{"compound": "triclinic lead iron sulfide PbFe4S7", "space_group": "#1", "method": "r²SCAN", "largest atomic moment [μB]": 3.38, "magnetisation [T]": 0.00, "lead of parallel spins over the best other order [meV per magnetic atom]": -498}
{"compound": "monoclinic Cr2PSe3Br3", "space_group": "#9", "method": "PBE", "largest atomic moment [μB]": 2.84, "magnetisation [T]": 0.30, "lead of parallel spins over the best other order [meV per magnetic atom]": 20}
{"compound": "ScNi4Au", "space_group": "F-43m", "method": "r²SCAN", "remark": "the magnetic order is undecided", "largest atomic moment [μB]": 0.38, "magnetisation [T]": 0.19, "size of the spin polarisation at Fermi level [%]": 61, "lead of parallel spins over the best other order [meV per magnetic atom]": 1}
{"compound": "NiFe2F7", "space_group": "C2", "method": "r2SCAN+U", "largest atomic moment [μB]": 4.02, "magnetisation [T]": 0.69, "lead of parallel spins over the best other order [meV per magnetic atom]": -36}
{"compound": "rhombohedral manganese vanadium selenide Mn2VSe3", "space_group": "#160", "method": "r²SCAN", "largest atomic moment [μB]": 4.38, "magnetisation [T]": 0.30, "lead of parallel spins over the best other order [meV per magnetic atom]": -116}
{"compound": "FeInI4Br", "space_group": "P1", "method": "r2SCAN+U+rVV10", "largest atomic moment [μB]": 3.62, "magnetisation [T]": 0.00, "lead of parallel spins over the best other order [meV per magnetic atom]": -1}
{"compound": "monoclinic TlRuBrF5", "space_group": "#11", "method": "r2SCAN+rVV10", "largest atomic moment [μB]": 1.42, "magnetisation [T]": 0.00, "lead of parallel spins over the best other order [meV per magnetic atom]": -67}
{"compound": "orthorhombic Gd(OH)3·H2O", "space_group": "#31", "method": "r2SCAN+rVV10", "remark": "the magnetic order is undecided", "largest atomic moment [μB]": 6.90, "magnetisation [T]": 0.00, "lead of parallel spins over the best other order [meV per magnetic atom]": 0.0}